Calculated properties

dried amorphous SiO2, with strained, exposed Si and 1.4 free OH per nm², surface Si atom (bonded to 4 O, and to S of the adsorbate; 1.5 Å below the adsorbate-free surface's top heavy atom) beside intact adsorbed BuSH, coverage 0.69 per nm²; r²SCAN on r²SCAN+rVV10 geometries (remark: one small patch, and a learned potential made the glass; the surface is metastable, as it has a lower form); ground-state q_Bader(Si) 3.16 e; Si Bader charge (core-hole state, incl. hole charge) 3.05 e
β-Si3N4(0001) surface bearing 6.0 OH and 6.0 NH per square nanometer, ordered monolayer of the silanetriol C6H8O3Si (O-H* + R-Si(OH)3 → O-Si(OH)2R* + H2O, R = phenyl), areal density 4 nm⁻², 2-molecule supercell; rev-vdW-DF2 (remark: the silanes aren't cross-linked); mean number of surface anchoring bonds 1 per molecule; mean molecule–substrate silicon–oxygen bond distance 1.62 Å
bare amorphous InGaZnO4, C atom (bonded to O and Co; C-O 1.14 Å, C-Co 1.76 Å; one of 5 alike) of intact adsorbed dicobalt hexacarbonyl tert-butylacetylene, coverage 0.86 per nm²; r²SCAN on r²SCAN+rVV10 geometries (remark: one small patch, and a learned potential made the glass); ground-state q_Bader(C) 1.05 e; spread of the C 1s initial-state shifts across like atoms (highest minus lowest) 0.32 eV
Sn substituting for Hf in free-standing monolayer 1T-HfSe2; rev-vdW-DF2 (remark: not checked against measurements); formation energy when neutral (from α-Sn and hcp Hf) 3.49 eV
two-atom system of uncharged Sr and I in free space, most stable electronic state found within the spin-unrestricted approach; scalar-relativistic r²SCAN; number of spin-up minus spin-down electrons with the atoms 1.4 Å apart 3; number of spin-up minus spin-down electrons with the atoms 1.6 Å apart 1; number of spin-up minus spin-down electrons with the atoms 1.8 Å apart 1; number of spin-up minus spin-down electrons with the atoms 2 Å apart 1; number of spin-up minus spin-down electrons with the atoms 2.2 Å apart 1; number of spin-up minus spin-down electrons with the atoms 2.4 Å apart 1
otherwise H-passivated 4H-SiC(0001) surface with bilayer-high steps, reaction C2H4(g) → C2H4* (addition to dangling bonds; one C atom bonds to the bare site) at a bare C atom at a step's edge, C-H at a neighbouring site, 2.62 nm² periodic surface cell; RPBE//r²SCAN+rVV10 (remark: r2SCAN+rVV10 missed its lab check on barriers); barrier height referenced to the adsorbed state 0.59 eV; apparent activation energy (TS relative to the separated reactants) 0.72 eV; reverse barrier 0.43 eV; E_a,overall (largest energy increase from any state to a later one) 0.72 eV
clean (110) facet of W, reaction Ta(NMe2)5 → Ta(NMe2)4* + NMe2* (Ta(NMe2)5 = pentakis(dimethylamido)tantalum) at a full inhibitor layer of acetylacetone (enol) (bound by Hacac → C5H7O2* + ½ H2; 2.7 per nm²), less one molecule per cell,, surface cell area 1.48 nm²; r²SCAN+rVV10 (remark: not checked against measurements; a product has no bond to the surface, and might desorb); energy of the adsorbed products relative to the separated reactants -0.95 eV
Si(100)-(2×1), with one H on each dimer atom, reaction Si-H* + SiMe3(NMe2) → Si-SiMe3* + HNMe2 (SiMe3(NMe2) = (dimethylamino)trimethylsilane), 1.18 nm² cell, gas at 10 Pa; transition-state theory on optB88-vdW//r²SCAN+rVV10 (remark: r2SCAN+rVV10 missed its lab check on sticking probabilities); k_B T² d ln k/dT for the reaction from the adsorbed state at 250 °C 1.38 eV; log10 of the first-order rate constant for reaction of the adsorbed species, in s⁻¹, at 250 °C -2.2; log k_b (base 10, backward reaction, s⁻¹) at 250 °C 0.2; log10 of the reaction probability per surface collision at 250 °C -14.3
the transition state of the gas-phase reaction HfCpCl3 + Si(OCH3)(OSiH3)3 → Hf(OSi(OSiH3)3)CpCl2 + CH3Cl, singlet path; second reactant: a molecular model of a methoxy group; surface modeled: silica; ωB97X-D3(BJ); forming C–Cl bond length 2.54 Å; Mayer bond order (MBO) of the C–Cl bond being formed 0.36
gas-phase dissociation Co(OMe)2 → Co(OMe) + OCH3; PBE0-D3(BJ)//ωB97X-D3(BJ) (remark: not checked against measurements; a ground state's spin is unsure); energy required to break the bond at T = 0 K 3.75 eV
MoOCl4 adsorbed on the clean Mo(110) surface, coverage 0.89 per nm², reacted: split into MoOCl (on Mo) and 3 × Cl (on Mo), 3 Mo-Cl bonds opened; r²SCAN+rVV10; nonlocal vdW term of the adsorption energy -0.91 eV
H2S on clean InP(110), molecularly adsorbed at 0.68 per nm²; RPA@PBEsol//r²SCAN+rVV10 (remark: this method missed its lab check); ΔE_ads (negative means binding) -0.66 eV